Relaxed structures from a DFT study of Mo(PhEt)2 adsorbed on Mo(110) precovered with 0.6 PhEt per nm²

They can include metastable forms and reference structures, such as a clean host or a free molecule. Learned potentials proposed many of the starting structures, and made any amorphous part.

A slab (C24H30Mo101), relaxed in rev-vdW-DF2 with the first 50 atoms held:
155
Lattice="13.6343 0 0 -4.5448 12.8545 0 0 0 25" pbc="T T F"
Mo 0 0 6
Mo 2.727 0 6
Mo 5.454 0 6
Mo 8.181 0 6
Mo 10.907 0 6
Mo -0.909 2.571 6
Mo 1.818 2.571 6
Mo 4.545 2.571 6
Mo 7.272 2.571 6
Mo 9.998 2.571 6
Mo -1.818 5.142 6
Mo 0.909 5.142 6
Mo 3.636 5.142 6
Mo 6.363 5.142 6
Mo 9.089 5.142 6
Mo -2.727 7.713 6
Mo 0 7.713 6
Mo 2.727 7.713 6
Mo 5.454 7.713 6
Mo 8.181 7.713 6
Mo -3.636 10.284 6
Mo -0.909 10.284 6
Mo 1.818 10.284 6
Mo 4.545 10.284 6
Mo 7.272 10.284 6
Mo 0.909 1.286 8.226
Mo 3.636 1.286 8.226
Mo 6.363 1.286 8.226
Mo 9.089 1.286 8.226
Mo 11.816 1.286 8.226
Mo 0 3.856 8.226
Mo 2.727 3.856 8.226
Mo 5.454 3.856 8.226
Mo 8.181 3.856 8.226
Mo 10.907 3.856 8.226
Mo -0.909 6.427 8.226
Mo 1.818 6.427 8.226
Mo 4.545 6.427 8.226
Mo 7.272 6.427 8.226
Mo 9.999 6.427 8.226
Mo -1.818 8.998 8.226
Mo 0.909 8.998 8.226
Mo 3.636 8.998 8.226
Mo 6.363 8.998 8.226
Mo 9.089 8.998 8.226
Mo -2.727 11.569 8.226
Mo 0 11.569 8.226
Mo 2.727 11.569 8.226
Mo 5.454 11.569 8.226
Mo 8.181 11.569 8.226
Mo 2.73 0.002 10.448
Mo 8.178 0.009 10.441
Mo 7.286 2.563 10.449
Mo 10 2.582 10.446
Mo 12.721 2.561 10.449
Mo 6.357 5.138 10.448
Mo 2.737 7.719 10.449
Mo 10.9 7.718 10.447
Mo 1.808 10.279 10.443
Mo 7.278 10.279 10.445
Mo 0.009 0.001 10.461
Mo 10.904 0.007 10.47
Mo 1.809 2.581 10.458
Mo 4.551 2.57 10.465
Mo -1.815 5.138 10.466
Mo 0.915 5.139 10.461
Mo 9.08 5.142 10.46
Mo 3.617 5.15 10.466
Mo 0.007 7.71 10.471
Mo 5.454 7.707 10.457
Mo 8.181 7.711 10.454
Mo -3.635 10.286 10.455
Mo -0.916 10.293 10.46
Mo 4.537 10.291 10.469
Mo 0.92 12.84 10.454
Mo 0.915 1.261 12.587
Mo 3.622 1.272 12.563
Mo 11.816 1.279 12.577
Mo 0.025 3.867 12.646
Mo 5.47 3.871 12.562
Mo 8.162 3.872 12.589
Mo 10.889 3.857 12.563
Mo 4.558 6.422 12.59
Mo 7.291 6.439 12.596
Mo 9.989 6.435 12.61
Mo -0.979 6.491 12.611
Mo -1.833 9.008 12.609
Mo 0.904 9.014 12.557
Mo 3.639 8.987 12.573
Mo 6.372 8.999 12.597
Mo 9.09 9 12.604
Mo 5.509 11.515 12.606
Mo -2.734 11.559 12.61
Mo -0.023 11.582 12.599
Mo 8.184 11.565 12.607
Mo 9.069 1.288 12.677
Mo 2.769 3.808 12.718
Mo 1.79 6.418 12.676
Mo 2.732 11.579 12.679
Mo 6.339 1.303 12.754
C 0.282 5.65 14.523
C 4.268 12.254 14.584
C 1.257 3.355 14.824
H -0.603 6.296 14.778
H 4.559 6.521 14.772
H 5.153 11.621 14.84
C 1.83 12.491 14.831
C 9.001 0.827 14.861
C 6.51 1.084 14.944
C 7.84 1.657 14.921
C 0.069 4.212 14.872
C 2.975 11.613 14.862
H -0.936 3.798 15.013
C 1.585 6.245 14.974
H 1.147 2.292 15.075
C 2.58 3.957 15.077
C 2.734 5.396 15.244
H 3.665 9.602 15.208
H 0.869 12.067 15.16
H 9.936 1.168 15.307
H 7.951 2.688 15.274
H 1.611 7.293 15.286
H 5.706 1.647 15.425
H 3.38 3.295 15.409
H 1.927 9.852 15.488
H 5.39 4.312 15.576
C 4.045 6.021 15.647
C 2.921 10.313 15.634
C 5.058 5.085 16.292
H 3.823 6.877 16.308
H 12.356 1.991 16.587
H 5.954 5.646 16.591
Mo 1.134 4.8 16.7
C 3.205 10.499 17.131
H 4.636 4.589 17.179
H 11.283 4.196 17.307
H 4.207 10.925 17.292
H 10.769 1.783 17.365
C 11.805 2.109 17.534
H 2.469 11.18 17.585
H 3.155 9.536 17.664
C 11.826 3.555 18.023
H -1.193 6.205 18.027
C -0.313 5.588 18.216
H 12.247 1.418 18.266
C -0.444 4.163 18.257
H 0.659 2.286 18.381
C 0.72 3.373 18.416
C 0.957 6.213 18.461
H 1.035 7.302 18.458
C 2.005 4 18.585
H 2.895 3.379 18.698
C 2.099 5.418 18.7
H 3.072 5.891 18.847
H 11.262 3.626 18.971
